When the gas-phase dissociation GeMe3(NMe2)⁺ → GeMe3 + NMe2⁺ (rearranged) is calculated with ωB97M-V//ωB97X-D3(BJ) (remark: not checked against measurements), the dissociation energy at 0 K is 1.76 eV.
We ran RPBE-D3//r²SCAN+rVV10 on Ru(EtCp)2 adsorbed on bare GaN(10-10) (coverage 0.55 per nm², intact) (remark: not checked against measurements; partly dissociated, with a bond stretched by over 18%) and found that its adsorption energy (negative if bound) is -1.85 eV.